First-principles data

## a-InGaZnO$_{4}$ at a low density of 5.53 g/cm³, Ga atom (neighbours O at 1.80, 1.81, 1.83 and 1.93 Å; nearest metal Ga at 2.85 Å; 1.8 Å from the defect) at an O vacancy (charge +2; the missing O was bonded to 2 Ga and 1 Zn; nearest metals Ga at 1.8 Å, Zn at 2.0 Å, Ga at 2.1 Å, Ga at 3.3 Å and Ga at 3.7 Å)
HSE06 on r²SCAN geometries results
remark: such values missed their lab check; a learned potential made the glass
C_Q (e²qQ/h) of ⁷¹Ga: 24.1 MHz
asymmetry parameter η of the electric field gradient tensor: 0.57